- aqueous [MoO(OH)5]²⁻, distorted octahedral, doublet: B3LYP-D4/C-PCM with no outer waters bond length R(Mo–O_oxo) 1.728 angstrom, minimum Mo–OH bond distance 2.009 angstrom, longest Mo–OH bond length 2.147 angstrom
- aqueous [MoO(OH)4]⁻, distorted square pyramidal, doublet: B3LYP-D4/C-PCM with no outer waters bond length R(Mo–O_oxo) 1.706 angstrom, bond distance between molybdenum and the hydroxyl oxygen 1.979 angstrom